First-principles data

Crystal; Case; Functional; Remark; Electronic dielectric constant along a; High-frequency dielectric constant along b; ε∞ along c
rocksalt MgO with 2 Mg replaced by Zn in a supercell of 16 formula units; one quasi-random cell, stress-free, space group Fmmm, pseudocubic axes a ≤ b ≤ c; PBEsol on r2SCAN+rVV10 geometries; this method missed its lab check; 3.36; 3.36; 3.36
(Mg, W) co-doped SrZrO3 perovskite (1 Mg and 1 W on Zr sites per 8 f.u.); lowest-energy configuration found, zero stress, space group P-1, pseudocubic axes with a ≤ b ≤ c; DFT (LDA); the same calculation in PBEsol on the r2SCAN+rVV10 structure missed its lab check; 4.69; 4.71; 4.68
Ruddlesden-Popper phase Sr5Ti4O13 with 2 Sn substituted for Ti in a cell of 2 formula units; lowest arrangement found, stress-free, space group Cc, the ideal Ruddlesden-Popper cell's axes a ≤ b; DFT (LDA); the same calculation in PBEsol on the r2SCAN+rVV10 structure missed its lab check; 5.36; 5.36; 5.17
rocksalt CaO with 1 Ca replaced by Zn in a supercell of 16 formula units; relaxed to zero stress in Im-3m, pseudocubic axes chosen a ≤ b ≤ c; DFT (LDA); "the same calculation in PBEsol on the r2SCAN+rVV10 structure missed its lab check; functionals give different space groups"; 3.97; 3.97; 3.97